Calculated properties

r2SCAN meta-GGA gives CaLaPd5Ge2 in P4/mmm (remark: metallic, and in good metals electrons carry most of the heat) a Pugh's ratio B/G of 3.12, a longitudinal elastic wave velocity (v_l) of 4.22 km/s, a transverse speed of sound of 2.00 km/s, a mean sound velocity v_m of 2.25 km/s, a θ_Debye of 252 K and a minimum phonon thermal conductivity of 0.65 W/m·K.